We ran r2SCAN meta-GGA on BGa4Ni12 in Im-3m and found that its site magnetic moment (max.) is 0.17 μ_B, its saturation magnetisation μ_0M_s is 0.07 T, its modulus of the electron spin polarization P(EF) is 65 % and its min(E_non-FM) − EFM is 5 meV per magnetic atom. When HfO6Ti2V in R3 is calculated with r2SCAN meta-GGA (remark: the magnetic order is undecided), the site magnetic moment (max.) is 1.96 μ_B, the saturation magnetisation μ_0M_s is 0.11 T, the modulus of the electron spin polarization P(EF) is 100 % and the min(E_non-FM) − EFM is 3 meV per magnetic atom.